Computed values

Calculations on tetragonal potassium manganese arsenide (KMn$_{4}$As$_{3}$) (P4/mmm) with r2SCAN+rVV10 yield an electron density-of-states effective mass of 6.85 m0, a lightest principal electron mass of 1.81 m0, a maximum directional electron effective mass of 5.77 m0, a CB to CB+1 separation ΔE at the CBM k-point of 0.43 eV, a DOS effective mass m$_{d}$* for holes of 2.93 m0 and a lowest hole effective mass in any crystal direction of 0.55 m0.